DFT results

rutile germania, Be atom occupying a Ge lattice site (BeGe) / DFT-HSE06 / nearest-neighbour distance dNN of Be (neighbour: O), charge 0: 1.63 Å / beryllium displacement from the lattice site in the 0 charge state: 0.51 Å / nearest-neighbour distance dNN of Be (neighbour: O), charge -1: 1.68 Å / beryllium displacement from the lattice site in the -1 charge state: 0.21 Å / nearest-neighbour distance dNN of Be (neighbour: O), charge -2: 1.84 Å / beryllium displacement from the lattice site in the -2 charge state: 0.03 Å